MgScAlS4 (Imma, No. 74) by r2SCAN → conduction-band effective mass 0.43 mₑ
CsNa2LaCl6 (R3) by LDA (remark: doubtful) → conduction-band effective mass 6.16 mₑ
Sr4MgO5 (I4/mmm, No. 139) by PBEsol → conduction-band effective mass 0.57 mₑ
cesium niobate (CsNbO3) (P4mm, No. 99) by r2SCAN (remark: doubtful) → conduction-band effective mass 0.53 mₑ
Cs2TiCl4Br2 (C2/m) by LDA (remark: doubtful) → conduction-band effective mass 2.70 mₑ
InGaS2 (Pmn2_1, No. 31) by LDA → conduction-band effective mass 0.23 mₑ
MgCdO2 (I-42d, No. 122) by LDA → conduction-band effective mass 0.23 mₑ
MgAs2 (I4122) by HLE17 → conduction-band effective mass 0.22 mₑ
SrMg2H6 (P4/mmm, No. 123) by r2SCAN → conduction-band effective mass 0.48 mₑ
CsVOBr3Cl (P1, No. 1) by rVV10 (remark: doubtful) → conduction-band effective mass 3.62 mₑ
Ba3In2As2P2 (C2, No. 5) by r²SCAN+D4 → conduction-band effective mass 0.29 mₑ
MgSn5Te6 (C2/m, No. 12) by HSE06 → conduction-band effective mass 0.20 mₑ